[PBE] silicon-I, (110) surface, d_slab = 3.8 Å, hydrogen termination: electron affinity = 2.97 eV
[r2SCAN] LiSbTe2 in P-3m1, neutral Sb interstitial, 36-atom cell, from the pure elements (remark: doubtful: it includes the strain energy of another functional's geometry): defect formation energy = 3.14 eV
[PBE+U] rutile VO2 in P42/mnm, (001) surface, 4.3 Å film (remark: doubtful): ionization potential = 5.68 eV
[PBE+D3(BJ)] 1T-titanium diselenide, 2D sheet, layer number N = 1: mean distance to the nearest neighbour = 2.549 Å, height between the outermost atoms = 3.141 Å, lattice constant a = 3.478 Å